According to GGA-PBEsol, ThOsH6 (R-3m) has an atomic volume of 8.3 A^3/atom.
According to GGA-PBEsol, WC-type niobium nitride (-1% uniaxial strain along [11-20]) has a lowest Γ-point phonon frequency excluding acoustic modes (imaginary reported as negative) of 527.2 cm-1.
According to PET-OMAD-S (machine-learned potential), Ag2ZnPbSe4 (I-4) has a lowest Γ-point phonon frequency excluding acoustic modes (imaginary reported as negative) of 35.81 cm-1, a Tr(κ_L)/3 at 300 K of 1.308 W/(m K), a lattice thermal conductivity perpendicular to the c axis at 300 K of 1.333 W/(m K), a lattice thermal conductivity parallel to c (300 K) of 1.258 W/(m K) and an orientation-averaged phonon thermal conductivity at 300 K for isotopically pure material of 1.311 W/(m K).
At the MS-PBEl level, BaSr2CaPt (P4/mmm) shows a DOS within ~0.2 eV of E_F of 0.723 states/eV per atom.
At the WC level, Mg2CdHgTe4 (P3m1) (+2% biaxial strain in the (0001) plane, other dimensions held) shows a strain energy of 6.813 meV/atom and an average in-plane stress (tensile positive) of 1.652 GPa.
According to GGA-PBEsol, Ti4Pt4In2BiSb (I-4) (+3% uniaxial strain along [110]) has a calculated lowest direct band-gap energy E_dir of 0.633 eV.
According to PBEsol+DMFT, Mn3Pb (P4mm) has a maximum dynamically screened moment of a d shell in the paramagnetic state of 2.978 μ_B and a max. instantaneous d moment of 3.280 μ_B.
At the HSE06 hybrid DFT level, MoRuIrO6 (P3m1) (-1% biaxial strain in the (0001) plane) shows a DOS within ~0.2 eV of E_F of 0.158 states/eV per atom, a spin polarization around the Fermi energy of 17.25 %, a largest on-site spin moment of 1.394 μ_B, a strain energy of 3.716 meV/atom and an average in-plane stress (tensile positive) of -6.396 GPa.
According to DFT-LDA, Ti2W3 (R-3m) (+2% biaxial strain in the (0001) plane) has an atomic volume of 15.6 A^3/atom.
According to r2SCAN meta-GGA, ordered Mg0.25Hg0.375Zn0.375S (P3m1) has a hole eff. mass (directional harmonic avg.) of 0.478 m_e.
At the r²SCAN+rVV10 level, AlPSiS (P3m1) shows an electron effective mass of 0.52 m_e.
At the GGA-PBEsol level, CaBiO2I (I4mm) (on the lattice of PbBiO2I) shows an absorption edge at α = 10 μm⁻¹ of 2.874 eV, a reflectivity at 589 nm of 22.75 %, an index of refraction n for 589 nm light of 2.823, an optical extinction coefficient at a wavelength of 589 nm of 0.031, an index of refraction n for 193 nm light of 1.723 and an optical extinction coefficient at a wavelength of 193 nm of 1.639.
At the r2SCAN meta-GGA level, Hf2VRh9 (P-3m1) shows a calculated electronic band gap of 0.00 eV.
According to GGA-PBEsol, SrZnGaGe2 (I-4m2) has a lowest Γ-point phonon frequency excluding acoustic modes (imaginary reported as negative) of 55.38 cm-1.
According to r²SCAN+rVV10, Sn3MgO4 (Amm2) (+4.5% shear strain between [010] and [100]) has a strain energy of 10.04 meV/atom and a stress in shear of 4.186 GPa.
According to rVV10, Mo3S5Te (P3m1) has a heat of formation of -0.59 eV atom⁻¹.